{"compound": "a-InGaZnO4 at a low density of 4.75 g/cm³", "system": "In atom (with a share of the trapped electrons; neighbours O at 2.14, 2.18, 2.19 and 2.19 Å; nearest metal Ga at 2.64 Å; 2.55 Å from the defect) at an O vacancy holding one H (charge -1; as H on metal; the missing O was bonded to 1 In, 1 Ga and 2 Zn; nearest metals Zn at 1.7 Å, Ga at 2.0 Å, Zn at 2.3 Å, In at 2.5 Å and Zn at 3.2 Å)", "method": "r2SCAN meta-GGA", "remark": "a learned potential made the glass; it may ionize in a larger cell; metals trap two of the electrons, and in HSE06 such forms are almost never as stable as charge +1", "gain of s electrons in the atom's sphere (relative to the same atom without the defect)": 0.11}